Simulation summary

- pristine Cu(110) after an uptake of 1.4 Cl atoms nm⁻², recoil ejection of Cl from the surface, T = 0 K, cell area A = 0.72 nm², E_recoil = 4.014 eV, outward and ⊥ surface, outermost Cl bound to 2 substrate Cu atoms, single trajectory: r²SCAN molecular dynamics (remark: the fragment may still share charge with the slab where its flight was stopped) highest force resisting the escape of Cl from the surface 2.00 eV/Å, height gained by the chlorine atom at the force maximum 0.67 Å, polar angle of the outgoing velocity as the Cl comes free 0 degrees, kinetic energy of the outgoing chlorine atom transverse to the surface normal as it comes free 0.00 eV, lattice kinetic energy as the departing Cl atom clears the slab 0.09 eV, maximum atomic displacement in the slab as the Cl atom clears the surface 0.15 Å
- initially bare Si(100), with buckled dimers (p(2×2)), then modified (added Cl: 3.4 per nm²), recoil ejection of Cl from the surface, kick along the outward normal to the Cl atom, which has 1 Cl-Si bond to the surface and is outermost, 1.18 nm² cell at 0 K, one trajectory after a recoil of 5.085 eV: r²SCAN molecular dynamics highest force resisting the escape of Cl from the surface 2.68 eV/Å, height gained by the chlorine atom at the force maximum 0.60 Å, polar angle of the outgoing velocity as the Cl comes free 19 degrees, kinetic energy of the outgoing chlorine atom transverse to the surface normal as it comes free 0.06 eV, lattice kinetic energy as the departing Cl atom clears the slab 0.33 eV, maximum atomic displacement in the slab as the Cl atom clears the surface 0.54 Å